DFT-r2SCAN gives Pd₁₂FeTi₃ in P4/mmm, No. 123 a mean Bader basin volume (Ti) of 9.5 Å³, a mean Bader basin volume (Fe) of 11.2 Å³ and a mean Bader basin volume (Pd) of 16.3 Å³.
DFT-r2SCAN gives Ni6PtB3 in P21/m a mean Bader basin volume (Ni) of 10.0 Å³, a mean Bader basin volume (Pt) of 17.0 Å³ and a mean Bader basin volume (B) of 7.1 Å³.